A suspended (100)-oriented film, 0.72 nm in thickness, of Cu (Fm-3m) (4 monolayers) was studied in PBEsol on rescaled r²SCAN geometries (remark: not checked against measurements), where its excess energy over the bulk crystal (0 K) equals 0.357 eV/atom and its excess energy per nominal surface area (0 K) equals 1.80 J/m².
Within HSE06 on r²SCAN geometries, an O atom (bonded to 1 Ga and 2 Zn; 3.15 Å from the defect) at an O vacancy holding one H (charge -1; as H on metal; the missing O was bonded to 1 In and 3 Zn; nearest metals Ga at 1.5 Å, In at 1.8 Å, Zn at 2.5 Å, Zn at 2.6 Å and Zn at 3.3 Å) in amorphous phase of In-Ga-Zn-O with 1:1:4 cation stoichiometry (remark: such values missed their lab check; a learned potential made the glass; metals trap two of the electrons, and in HSE06 such forms are almost never as stable as charge +1) is found to have a quadrupole coupling C_Q of ¹⁷O of 5.04 MHz.
The etch step (*Si)2(*SiH)SiH + HCl(g) → (*Si)2SiHCl + *SiH2 (HCl breaking the Si-Si dimer bond; doped with As; As in place of a subsurface Si, two bonds from the site) on hydrogen-passivated Si(100)-2×1 surface with one hydrogen atom on each dimer atom (1.18 nm² surface cell) was studied in r²SCAN+rVV10 (remark: a state is metallic, and so sensitive to the k-mesh; for very heavy doping, and the dopant's effect is uncertain by about 0.1 eV), where its length of the new Si-Cl bond in the product equals 2.07 Å and its length of the new Si-H bond in the product equals 1.48 Å.
A Zn atom (bonded to 4 O; to 5 O without the defect; 2.21 Å from the defect) at an O vacancy holding two H (charge +2; as one H on metal and a hydroxyl; the missing O was bonded to 1 Ga and 3 Zn; nearest metals Ga at 1.7 Å, Zn at 2.1 Å, Zn at 2.2 Å, Zn at 2.7 Å and Ga at 3.0 Å) in amorphous In-Ga-Zn oxide (In:Ga:Zn = 1:3:2) was studied in HSE06 on r²SCAN geometries (remark: such values missed their lab check; a learned potential made the glass; includes a lasting rearrangement of the glass; the sign means little, as η is near 1), where its quadrupole coupling C_Q of ⁶⁷Zn equals 25.5 MHz.